Computed values

Hf3Si2 [P4/mbm] by r2SCAN -> αa (300 K) 6.6 ppm/°C, αb (300 K) 6.6 ppm/°C, axial thermal expansivity αc at 300 K 7.9 ppm/°C
TiSb2 [I4/mcm] by HSE06 + SOC -> 300 K thermoelectric power (TEP) without doping -18 μV/K, 600 K thermoelectric power (TEP) without doping -31 μV/K, 900 K thermoelectric power (TEP) without doping -29 μV/K
Ag3Mg2SbO6 [P3112] by r2SCAN -> mass-specific heat capacity at 300 K 0.402 kJ/(kg K)
Zn2PdO4 [Imma], electron carriers by r2SCAN + SOC (remark: The undoped crystal's own electrons and holes change the coefficient by 10 μV/K or more up to 10¹⁸ per cm³ at 300 K, up to 10¹⁹ at 600 K and up to 10²⁰ at 900 K, and the second set's often at heavier doping and lower temperature too. Those values hang on the gap, and on giving electrons and holes the same relaxation time. r2SCAN usually makes a gap too narrow. HSE06 gives these bands a gap of 1.53 eV) -> thermopower at 900 K for a doping level of 1e+18 cm⁻³ -133 μV/K, thermopower at 900 K for a doping level of 1e+19 cm⁻³ -155 μV/K, thermopower at 900 K for a doping level of 1e+20 cm⁻³ -254 μV/K, thermopower at 900 K for a doping level of 1e+21 cm⁻³ -160 μV/K